We ran r²SCAN on an isolated H solute atom in YMoN2 (space group Pnma, No. 62) and found that its heat of solution of H on N's site is 0.29 eV, its heat of solution of H on N's site at saturation is 0.38 eV and its change of volume by one atom of H on N's site is 1.1 Å³.

We ran r2SCAN+rVV10 on CuIn2PS2 (space group I-4m2, No. 119) and found that its shear modulus is 28 GPa and its Young's modulus is 75 GPa.